Simulation summary

When the (100) facet of tetragonal F<sub>3</sub>KLi<sub>2</sub> (space group I4/mmm, #139) (5.6 Å thick film) is calculated with HSE06, the ⟨d<sub>NN</sub>⟩ is 2.002 Å, the z<sub>max</sub> − z<sub>min</sub> of the slab's atomic positions is 3.920 Å and the min. internuclear distance is 1.798 Å.

We ran HSE06 on the neutral nickel vacancy (site 3 of 3) in hexagonal MoNi<sub>7</sub> (space group P-6m2, #187) (24-site supercell) and found that its average DOS within approximately ±0.4 eV of the Fermi level is 0.687 states/eV per atom.

We ran r²SCAN on the (010) facet of orthorhombic AgAl<sub>3</sub>Ti<sub>2</sub> (space group Cmmm, #65) (12.4 Å thick film) and found that its ⟨d<sub>NN</sub>⟩ is 2.784 Å, its z<sub>max</sub> − z<sub>min</sub> of the slab's atomic positions is 10.38 Å and its min. internuclear distance is 2.784 Å.

We ran r2SCAN+D3(BJ)+SOC on LaRhGa (space group P4/nmm) and found that its average volume per atom is 22 Å^3/atom.

When P substituting for Ge (site 3 of 5) in Ge5Si2C (space group Pm) (1 in 20) is calculated with PET-MAD-S 1.6 (machine-learned potential), the substitution energy E<sub>sub</sub> is 1.0 eV.

When orthorhombic AlBInSb<sub>3</sub> (space group Imm2, #44) is calculated with LAK, the average DOS within approximately ±0.4 eV of the Fermi level is 0.054 states/eV per atom.

We ran HSE12s on the (001) facet of monoclinic O<sub>4</sub>RhTa (space group P2/c, #13) (7.7 Å thick film) and found that its computed minimum direct band gap is 2.588 eV.

We ran PET-OMat-S (machine-learned potential) on the (100) facet of orthorhombic GeLaNNi<sub>2</sub> (space group Cmcm, #63) (5.5 Å thick film) and found that its surface energy per unit area is 1.4 J m⁻².

When the (110) facet of tetragonal Au<sub>2</sub>Pd<sub>2</sub>V (space group I4/mmm, #139) (7.8 Å thick film) is calculated with GGA-PBEsol, the computed VBM–CBM gap is 0.0 eV.

We ran GGA-PBEsol on the (100) facet of tetragonal BaO<sub>2</sub>Y<sub>2</sub> (space group I4/mmm, #139) (7.9 Å thick film) and found that its average DOS within approximately ±0.2 eV of the Fermi level is 0.841 states/eV per atom.

We ran r²SCAN on the (100) facet of tetragonal CaGeIr<sub>2</sub>Ti (space group I-4m2, #119) (4.0 Å thick film) and found that its surface energy per unit area is 1.5 J m⁻².

When trigonal S<sub>8</sub>TaVW<sub>2</sub> (space group P3m1, #156) is calculated with rVV10, the average DOS within approximately ±0.4 eV of the Fermi level is 0.291 states/eV per atom, the spin polarization around the Fermi energy is -18.09 % and the largest local magnetic moment (spin contribution) is 0.800 μB.

When the (100) facet of tetragonal CuTiZr (space group P4/nmm, #129) (6.1 Å thick film) is calculated with MACE-MPA-0 (machine-learned potential), the surface energy per unit area is 1.8 J m⁻².

We ran mTASK on a bromine-for-sulfur substitution in a sheet of ordered MoS<sub>0.5</sub>SeTe<sub>0.5</sub> (x_Br = 25%) (remark: doubtful) and found that its electron affinity is 3.4 eV.

When orthorhombic Ni<sub>5</sub>Sc (space group Cmmm, #65) is calculated with PBEsol+DMFT, the maximum long-time d-shell magnetic moment in the paramagnetic phase is 0.173 μB, the max. d-shell μ<sub>inst</sub> is 1.028 μB and the mass enhancement m*/m is 1.733.

We ran v2-sregTM on a chlorine-for-sulfur substitution (site 2 of 4) in orthorhombic Mo<sub>3</sub>S<sub>8</sub>Zr (space group Imm2, #44) (1 out of 16) and found that its average DOS within approximately ±0.4 eV of the Fermi level is 0.258 states/eV per atom.

We ran GGA-PBEsol on the (010) facet of orthorhombic NTiZr<sub>2</sub> (space group Immm, #71) (4.1 Å thick film) and found that its surface energy per unit area is 1.9 J m⁻².

We ran r²SCAN on the (010) facet of orthorhombic AlHfRh (space group Pnma, #62) (8.5 Å thick film) and found that its average DOS within approximately ±0.2 eV of the Fermi level is 0.528 states/eV per atom.

When the (110) facet of tetragonal AuC<sub>2</sub>Cs (space group P4/mmm, #123) (16.7 Å thick film) is calculated with HSEsol (remark: doubtful: it includes the strain energy of another functional's geometry), the surface energy per unit area is 0.1 J m⁻².

We ran r²SCAN on the (100) surface of CaVAs2O8 (space group C2/m) (4.0 Å film) (remark: doubtful: the gap is so narrow that the bands may be crossed or inverted) and found that its computed VBM–CBM gap is 0.1 eV.

We ran BEEF-vdW on monoclinic ordered In<sub>0.2</sub>Ga<sub>0.2</sub>Al<sub>0.6</sub>Sb (space group Cm, #8) (remark: doubtful: it includes the strain energy of another functional's geometry) and found that its formation enthalpy is -0.1 eV atom⁻¹.

We ran PET-OMat-S (machine-learned potential) on a germanium-for-nitrogen substitution in hexagonal N<sub>2</sub>SeZr<sub>2</sub> (space group P6<sub>3</sub>/mmc, #194) (1 out of 16) and found that its substitution energy E<sub>sub</sub> is 6.1 eV.

When tetragonal Al<sub>2</sub>Sc<sub>3</sub>Zn (space group P4/mmm, #123) is calculated with r²SCAN, the unit-cell edge length a is 3.310 Å, the unit cell dimension c is 10.39 Å, the density ρ is 3.708 g/cm3, the ⟨d<sub>NN</sub>⟩ is 2.900 Å and the min. internuclear distance is 2.867 Å.

When the (100) facet of tetragonal GeSc<sub>5</sub>Te<sub>4</sub> (space group I4/m, #87) (9.1 Å thick film) is calculated with HSE12s+SOC, the electron work function is 3.1 eV.

When the (11-20) facet of hexagonal BCaSi (space group P-6m2, #187) (8.8 Å thick film) is calculated with LDA (remark: doubtful), the average DOS within approximately ±0.2 eV of the Fermi level is 0.382 states/eV per atom.

When the (10-10) facet of hexagonal Fe<sub>3</sub>SiY<sub>2</sub> (space group P6<sub>3</sub>/mmc, #194) (13.2 Å thick film) is calculated with HSE06, the computed VBM–CBM gap is 0.0 eV.

When the (001) facet of tetragonal NbTi<sub>8</sub> (space group I4/mmm, #139) (6.0 Å thick film) is calculated with GGA-PBEsol, the surface energy per unit area is 1.8 J m⁻².

We ran r²SCAN on the neutral zirconium vacancy (next to 6 S) in trigonal S<sub>4</sub>Se<sub>2</sub>Zr<sub>3</sub> (space group P-3m1, #164) (36-atom cell, chemical potentials of the pure elements) (remark: doubtful: it includes the strain energy of another functional's geometry) and found that its E<sub>f</sub> is 9.9 eV.

We ran r²SCAN on tetragonal Au<sub>3</sub>Ca<sub>2</sub>SnZn<sub>4</sub> (space group P-4m2, #115) and found that its average DOS within approximately ±0.4 eV of the Fermi level is 0.382 states/eV per atom.

When the neutral oxygen vacancy (site 2 of 5) in monoclinic AsMg<sub>2</sub>O<sub>7</sub>P (space group Cm, #8) (55-site supercell) is calculated with rev-vdW-DF2, the computed largest energy gap near the Fermi level is 4.024 eV and the computed energy gap between occupied and unoccupied states is 4.024 eV.

When Ti4C3O (space group Pm-3m) is calculated with GGA-PBEsol, the average DOS within approximately ±0.4 eV of the Fermi level is 0.325 states/eV per atom, the Hill shear modulus is 198.9 GPa, the polycrystalline Young's modulus (Hill) is 477.9 GPa, the energy relative to the composition-weighted average of TiC and TiO in their Fm-3m forms is -106.5 meV atom⁻¹, the Poisson's ratio (Voigt–Reuss–Hill average) is 0.201 and the aggregate compressional wave velocity V<sub>P</sub> is 10.13 km s⁻¹.

When the (100) surface of BaRuIrAs2 (space group I-4m2) (6.1 Å film) is calculated with r2SCAN+SOC, the average DOS within approximately ±0.2 eV of the Fermi level is 0.537 states/eV per atom.